Simulation summary

- Ti4FeNi (100) [Cmmm], film thickness 8.4 Å: r2SCAN+rVV10 work function 4.07 eV